Simulation summary

one H2 molecule on free-standing monolayer 1H-MoSe2 with a vacancy of one Mo and three of its Se neighbours (cut from the upper face), dissociated, chemisorbed by HSE06-D3(BJ) on r2SCAN+rVV10 geometries (remark: the defect has reconstructed, with an atom moved to another site; one such state, which may not be the lowest) → calculated HOMO–LUMO gap at the Γ point in a periodic sheet of 77 atoms 0.79 eV
one N2 molecule on free-standing monolayer 1H-MoS2 with a vacancy of one Mo and three of its S neighbours (cut from the upper face), at the physisorption minimum on the top side by HSE06-D3(BJ) on r2SCAN+rVV10 geometries (remark: the defect has reconstructed, with an atom moved to another site) → calculated HOMO–LUMO gap at the Γ point in a periodic sheet of 77 atoms 1.43 eV